crystal; symmetry; method; formation energy [eV/atom]
LiTlTiTe3; P21/m; r2SCAN+rVV10; -0.75
Mg2Cu4Zn3; C2/m; r2SCAN; -0.07
Ti2MoAl; Fm-3m; r2SCAN; -0.35
CoFeCm2O6; P21/c; r2SCAN+U; -2.58